Computed values

| Formula | Symmetry | Method | Remark | Result |
|---|---|---|---|---|
| Co3IrPt8 | C2/m | DFT-PBEsol | - | ΔH_mix relative to IrPt2 (Immm) and CoPt2 (Immm) -9.369 meV/atom; ν_VRH 0.316; longitudinal acoustic velocity (polycrystalline average) 4.738 km/s; shear sound speed (polycrystalline) 2.458 km/s; elastic-constant Debye temperature TD 339.8 K |
| CoIrPt4 | C2/m | HISS | doubtful | ΔH_mix relative to IrPt2 (Immm) and CoPt2 (Immm) -85.22 meV/atom |